DFT results

Formula & Space group & Functional & Permittivity at 633 nm (ε1) & Permittivity at 633 nm (ε2) \\
\hline
Mg₇Al₃ & C2/m, monoclinic & r2SCAN & -35 & 20 \\
Rh₂Ge & Pnma, orthorhombic & r2SCAN & -3.8 & 24 \\
MgRhIr₂ & Imma, orthorhombic & r2SCAN & -22 & 26 \\
YPt₈P₂ & C2/m, monoclinic & r2SCAN & -2.9 & 22 \\
Ba₂Pd₆AgGe & C2/m, monoclinic & r2SCAN & 2.8 & 19 \\
NaCl-type americium phosphide & - & r2SCAN & 2.7 & 9.0 \\
Rh2SbTe3 & Pm & r2SCAN & 15 & 17 \\
ordered CaIn₀.₅Al₀.₅ & Fm3̄m, cubic & r2SCAN & -8.3 & 15 \\
ordered Mg₀.₅Zn₁.₅Pd & C2/c, monoclinic & r2SCAN & -11 & 12 \\
Ni2AuTe3 & P-3m1 & r2SCAN & -7.1 & 25 \\
BiZrO4 & Cmmm & r2SCAN & 5.0 & 0.08 \\
Hf₂GaN & P6₃/mmc, hexagonal & r2SCAN & 4.5 & 20 \\